Simulation summary

## ordered Mg0.5Zn0.5Se [P-4m2, tetragonal], substitutional iron on the zinc site (Fe_Zn), an ordered alloy
DD-RSH-CAM results
remark: this method missed its lab check on levels
no-phonon line energy for electron trapping by the defect in charge state +1: 2.84 eV
Franck–Condon shift for electron capture at charge +1: 0.37 eV
mean energy of the phonons coupled to electron capture by a center of charge +1: 31 meV
S (Huang–Rhys, lower bound) for e⁻ capture at q = +1: 12.2
classical barrier for electron capture by multiphonon emission at a center of charge +1: 4.06 eV
Eem (radiative e⁻ capture, initial charge +1): 2.46 eV

## wurtzite Al0.67Sc0.33N co-doped with Ca (8.33% of cation sites) and Ti (8.33% of cation sites), stress-free, one quasi-random Al24Sc16Ti4Ca4N48 cell
LDA results
remark: the same calculation in r2SCAN+rVV10 missed its lab check; functionals disagree widely
kt²: 49.1 %

## SiC [P63mc, hexagonal], nitrogen interstitial at the 90-degree Si-core basal-plane Shockley partial, 4H polytype, Burgers vector 1/3⟨1-100⟩, line along ⟨11-20⟩, glide plane (0001), core structure: glide set, with the single-period reconstruction, one defect per 12.3 Å of line
r2SCAN results
N nearest-neighbour distance at the dislocation core (q = 0): 1.49 Å
Löwdin charge on N at the dislocation core in charge state 0: -0.72 e
local magnetic moment of N at the dislocation core, charge state 0 (Hirshfeld partitioning): 0.01 Bohr magnetons
separation between the most favourable binding site and the centre of the dislocation core in charge state 0: 0.6 Å
excess Voronoi cell volume in the defect-free core at its preferred segregation site (charge state 0): 6.5 %

## wurtzite GaN [P63mc], Cd on Ga's site next to Mn on Ga's site, charge 0, spin 3/2, about Cs symmetry, nucleus: Ga with 4 N at 1.93 to 1.96 Å, 3.21 Å from the atom with the most spin, mean of 2 alike
HSE06 results
nuclear quadrupole coupling constant (NQCC) of gallium-69: 14.1 MHz
η: 0.73
Voronoi spin population of the atom: 0.011 electrons
local s-channel spin population (PAW-sphere projection): 0.005 electrons
p contribution to the site's PAW-sphere spin magnetisation: 0.009 electrons
d-projected spin magnetization within the atom's PAW sphere: -0.001 electrons